r²SCAN run on Al₂InN₄Sc in R3m, (0001) biaxial strain, ε = +1.5% finished: length of lattice vector a = 3.107 Å, c lattice constant = 29.91 Å, crystallographic density D_x = 5.377 g/cm3, average nearest-neighbor distance ⟨d_NN⟩ = 2.157 Å, smallest first-neighbour distance of scandium = 2.209 Å, longest center-to-vertex distance in the Sc coordination polyhedron = 2.224 Å